DFT results

* In-Ga-Zn oxide (amorphous, 1:2:1 metal atomic ratio), O atom (bonded to 1 Ga and 2 Zn; 3.92 Å from the defect) at an O vacancy (charge +2; the missing O was bonded to 2 Ga and 1 Zn; nearest metals Zn at 2.2 Å, Ga at 2.3 Å, Ga at 2.3 Å, Ga at 3.0 Å and Ga at 3.2 Å): DFT (r2SCAN) (remark: not checked against measurements; a learned potential made the glass; without the cell's charged background, about 0.2 eV higher per unit of positive charge; with the core hole its sign may differ) initial-state O 1s binding-energy shift (relative to its element's mean in the defect-free film) -0.23 eV, initial-state O 1s binding-energy shift (relative to the same atom without the defect) 0.14 eV
* amorphous InGaZnO4 (cooled at 270 K/ps), O atom (bonded to 2 In and 2 Ga; 3.72 Å from the defect) at interstitial H (charge -1; as a hydroxyl; nearest metals Ga at 2.5 Å, Zn at 2.6 Å, Zn at 2.7 Å, In at 2.7 Å and Zn at 2.8 Å): DFT (r2SCAN) (remark: not checked against measurements; a learned potential made the glass; it may ionize in a larger cell; metals trap two of the electrons, and in HSE06 such forms are almost never as stable as charge +1; includes a lasting rearrangement of the glass; without the cell's charged background, about 0.2 eV higher per unit of positive charge; with the core hole its sign may differ) initial-state O 1s binding-energy shift (relative to its element's mean in the defect-free film) 0.52 eV, initial-state O 1s binding-energy shift (relative to the same atom without the defect) -0.04 eV
* amorphous In-Ga-Zn oxide (In:Ga:Zn = 1:1:2), O atom (bonded to 1 Ga and 2 Zn; 3.71 Å from the defect) at interstitial H (charge +1; as a hydroxyl; nearest metals Ga at 2.3 Å, Zn at 2.4 Å, Zn at 2.5 Å, Zn at 2.6 Å and In at 3.1 Å): DFT (r2SCAN) (remark: not checked against measurements; a learned potential made the glass; without the cell's charged background, about 0.2 eV higher per unit of positive charge; with the core hole its sign may differ) initial-state O 1s binding-energy shift (relative to its element's mean in the defect-free film) -0.51 eV, initial-state O 1s binding-energy shift (relative to the same atom without the defect) 0.15 eV
* a-In₂O₃, O atom (bonded to 5 In; to 4 In without the defect; 3.71 Å from the defect) at an O vacancy holding one H (charge +1; as H on metal; the missing O was bonded to 4 In; nearest metals In at 2.0 Å, In at 2.5 Å, In at 2.6 Å, In at 3.0 Å and In at 3.7 Å): DFT (r2SCAN) (remark: not checked against measurements; a learned potential made the glass; without the cell's charged background, about 0.2 eV higher per unit of positive charge; with the core hole its sign may differ) initial-state O 1s binding-energy shift (relative to its element's mean in the defect-free film) 0.01 eV, initial-state O 1s binding-energy shift (relative to the same atom without the defect) 0.03 eV
* In-Ga-Zn oxide (amorphous, 1:1:4 metal atomic ratio), O atom (bonded to 1 In, 1 Ga and 1 Zn; 3.44 Å from the defect) at an O vacancy (charge 0; the missing O was bonded to 1 In and 3 Zn; nearest metals Zn at 1.5 Å, Zn at 1.7 Å, Zn at 1.8 Å, In at 2.3 Å and Zn at 3.3 Å): DFT (r2SCAN) (remark: not checked against measurements; a learned potential made the glass; with the core hole its sign may differ) initial-state O 1s binding-energy shift (relative to its element's mean in the defect-free film) -0.05 eV, initial-state O 1s binding-energy shift (relative to the same atom without the defect) -0.01 eV
* In-Ga-Zn oxide (amorphous, 4:1:1 metal atomic ratio), O atom (bonded to 3 In and 1 Ga; 3.00 Å from the defect) at an O vacancy (charge 0; the missing O was bonded to 2 In and 2 Ga; nearest metals Ga at 1.5 Å, Ga at 1.7 Å, In at 2.3 Å, In at 2.4 Å and Ga at 3.4 Å): DFT (r2SCAN) (remark: not checked against measurements; a learned potential made the glass; the structure isn't a minimum in HSE06; with the core hole its sign may differ) initial-state O 1s binding-energy shift (relative to its element's mean in the defect-free film) 0.24 eV, initial-state O 1s binding-energy shift (relative to the same atom without the defect) -0.06 eV
* amorphous Ga2O3, O atom (of a hydroxyl; neighbours Ga at 1.88 Å (which has 4 O), Ga at 1.99 Å (5 O); H at 0.983 Å; 0.98 Å from the defect) at interstitial H (charge +1; as a hydroxyl; nearest metals Ga at 2.4 Å, Ga at 2.5 Å, Ga at 2.7 Å, Ga at 3.1 Å and Ga at 3.3 Å): DFT (r2SCAN) (remark: not checked against measurements; a learned potential made the glass; includes a lasting rearrangement of the glass; without the cell's charged background, about 0.2 eV higher per unit of positive charge; with the core hole its sign may differ) initial-state O 1s binding-energy shift (relative to its element's mean in the defect-free film) 0.69 eV, initial-state O 1s binding-energy shift (relative to the same atom without the defect) 0.95 eV
* In-Ga-Zn oxide (amorphous, 2:1:1 metal atomic ratio), O atom (bonded to 2 In and 1 Ga; 1.84 Å from the defect) at an O vacancy holding two H (charge +2; as one H on metal and a hydroxyl; the missing O was bonded to 3 In; nearest metals In at 1.9 Å, In at 2.1 Å, In at 2.3 Å, In at 3.1 Å and Ga at 3.3 Å): DFT (r2SCAN) (remark: not checked against measurements; a learned potential made the glass; without the cell's charged background, about 0.2 eV higher per unit of positive charge; with the core hole its sign may differ) initial-state O 1s binding-energy shift (relative to its element's mean in the defect-free film) 0.12 eV, initial-state O 1s binding-energy shift (relative to the same atom without the defect) 0.23 eV
* In-Ga-Zn oxide (amorphous, 3:1:1 metal atomic ratio), O atom (bonded to 2 In and 1 Ga; 2.68 Å from the defect) at interstitial H (charge +1; as a hydroxyl; nearest metals In at 2.5 Å, Ga at 2.6 Å, In at 2.7 Å, In at 2.7 Å and In at 2.8 Å): DFT (r2SCAN) (remark: not checked against measurements; a learned potential made the glass; without the cell's charged background, about 0.2 eV higher per unit of positive charge; with the core hole its sign may differ) initial-state O 1s binding-energy shift (relative to its element's mean in the defect-free film) -0.01 eV, initial-state O 1s binding-energy shift (relative to the same atom without the defect) 0.06 eV
* amorphous InGaO_x (In/Ga = 3/1), O atom (bonded to 4 In; 3.98 Å from the defect) at an O vacancy holding one H (charge -1; as H on metal; the missing O was bonded to 3 In and 1 Ga; nearest metals Ga at 1.3 Å, In at 1.7 Å, In at 2.6 Å, In at 2.6 Å and In at 3.7 Å): DFT (r2SCAN) (remark: not checked against measurements; a learned potential made the glass; metals trap two of the electrons, and in HSE06 such forms are almost never as stable as charge +1; without the cell's charged background, about 0.2 eV higher per unit of positive charge; with the core hole its sign may differ) initial-state O 1s binding-energy shift (relative to its element's mean in the defect-free film) 0.40 eV, initial-state O 1s binding-energy shift (relative to the same atom without the defect) -0.12 eV
* amorphous InGaO_x (In/Ga = 1/1), O atom (bonded to 1 In and 2 Ga; 3.87 Å from the defect) at an O vacancy holding one H (charge +1; as H on metal; the missing O was bonded to 1 In and 2 Ga; nearest metals Ga at 1.8 Å, Ga at 2.2 Å, In at 2.5 Å, Ga at 2.8 Å and In at 3.6 Å): DFT (r2SCAN) (remark: not checked against measurements; a learned potential made the glass; without the cell's charged background, about 0.2 eV higher per unit of positive charge; with the core hole its sign may differ) initial-state O 1s binding-energy shift (relative to its element's mean in the defect-free film) 0.03 eV, initial-state O 1s binding-energy shift (relative to the same atom without the defect) 0.00 eV
* In-Ga-Zn oxide (amorphous, 1:3:2 metal atomic ratio), O atom (bonded to 1 In and 2 Ga; 3.16 Å from the defect) at an O vacancy (charge +2; the missing O was bonded to 1 In, 1 Ga and 1 Zn; nearest metals In at 2.2 Å, Ga at 2.5 Å, Zn at 2.7 Å, Zn at 3.0 Å and Ga at 3.8 Å): DFT (r2SCAN) (remark: not checked against measurements; a learned potential made the glass; includes a lasting rearrangement of the glass; without the cell's charged background, about 0.2 eV higher per unit of positive charge; with the core hole its sign may differ) initial-state O 1s binding-energy shift (relative to its element's mean in the defect-free film) -0.10 eV, initial-state O 1s binding-energy shift (relative to the same atom without the defect) 0.52 eV
* In-Ga-Zn oxide (amorphous, 1:3:6 metal atomic ratio), O atom (bonded to 1 In, 1 Ga and 2 Zn; 3.43 Å from the defect) at interstitial H (charge -1; as a hydroxyl; nearest metals Zn at 2.4 Å, Zn at 2.4 Å, Zn at 2.6 Å, Zn at 2.7 Å and In at 2.7 Å): DFT (r2SCAN) (remark: not checked against measurements; a learned potential made the glass; it may ionize in a larger cell; metals trap two of the electrons, and in HSE06 such forms are almost never as stable as charge +1; without the cell's charged background, about 0.2 eV higher per unit of positive charge; with the core hole its sign may differ) initial-state O 1s binding-energy shift (relative to its element's mean in the defect-free film) 0.51 eV, initial-state O 1s binding-energy shift (relative to the same atom without the defect) -0.01 eV
* amorphous InGaO_x (In/Ga = 2/1), O atom (bonded to 4 In; 3.28 Å from the defect) at an O vacancy (charge +2; the missing O was bonded to 3 In and 1 Ga; nearest metals Ga at 2.1 Å, In at 2.4 Å, In at 2.6 Å, Ga at 3.2 Å and In at 3.3 Å): DFT (r2SCAN) (remark: not checked against measurements; a learned potential made the glass; without the cell's charged background, about 0.2 eV higher per unit of positive charge; with the core hole its sign may differ) initial-state O 1s binding-energy shift (relative to its element's mean in the defect-free film) 0.54 eV, initial-state O 1s binding-energy shift (relative to the same atom without the defect) 0.42 eV
* amorphous In-Ga-Zn oxide (In:Ga:Zn = 1:4:1), O atom (bonded to 3 Ga; 2.75 Å from the defect) at an O vacancy (charge +2; the missing O was bonded to 1 In and 2 Ga; nearest metals Ga at 2.1 Å, Ga at 2.3 Å, Ga at 2.5 Å, In at 2.9 Å and Ga at 2.9 Å): DFT (r2SCAN) (remark: not checked against measurements; a learned potential made the glass; without the cell's charged background, about 0.2 eV higher per unit of positive charge; with the core hole its sign may differ) initial-state O 1s binding-energy shift (relative to its element's mean in the defect-free film) 0.29 eV, initial-state O 1s binding-energy shift (relative to the same atom without the defect) 0.34 eV
* amorphous GaZnO_x (Ga/Zn = 5/1), O atom (bonded to 2 Ga and 2 Zn; 3.36 Å from the defect) at an O vacancy (charge 0; the missing O was bonded to 3 Ga; nearest metals Ga at 1.5 Å, Ga at 1.9 Å, Ga at 2.5 Å, Ga at 3.1 Å and Ga at 3.5 Å): DFT (r2SCAN) (remark: not checked against measurements; a learned potential made the glass; with the core hole its sign may differ) initial-state O 1s binding-energy shift (relative to its element's mean in the defect-free film) 0.16 eV, initial-state O 1s binding-energy shift (relative to the same atom without the defect) -0.32 eV